DFT results

At the r²SCAN level, Li5Tl2 [R-3m] (r2SCAN structure) shows a ballistic conductance per unit area across the (0001) plane of 0.591 ×10¹⁵ S/m², a ballistic conductance per unit area across the (10-10) plane of 0.593 ×10¹⁵ S/m², a ballistic conductance per unit area across the (11-20) plane of 0.579 ×10¹⁵ S/m² and a ballistic conductance per unit area across the (10-11) plane of 0.597 ×10¹⁵ S/m².

At the PBEsol level, orthorhombic AuCa3 [No. 62] (r2SCAN structure, axes c < a < b) shows a ballistic conductance per unit area across the (001) plane of 0.316 ×10¹⁵ S/m², a ballistic conductance per unit area across the (100) plane of 0.280 ×10¹⁵ S/m², a ballistic conductance per unit area across the (010) plane of 0.342 ×10¹⁵ S/m², a ballistic conductance per unit area across the (110) plane of 0.319 ×10¹⁵ S/m², a ballistic conductance per unit area across the (101) plane of 0.289 ×10¹⁵ S/m² and a ballistic conductance per unit area across the (011) plane of 0.329 ×10¹⁵ S/m².

At the HSE06 level, hexagonal Pt2LuB [No. 180] (r2SCAN structure) shows a ballistic conductance per unit area across the (0001) plane of 0.121 ×10¹⁵ S/m², a ballistic conductance per unit area across the (10-10) plane of 0.113 ×10¹⁵ S/m², a ballistic conductance per unit area across the (11-20) plane of 0.111 ×10¹⁵ S/m² and a ballistic conductance per unit area across the (10-11) plane of 0.121 ×10¹⁵ S/m².

According to r²SCAN, orthorhombic Rh2Si [No. 62] (r2SCAN structure, axes b < a < c) has a ballistic conductance per unit area across the (111) plane of 0.517 ×10¹⁵ S/m².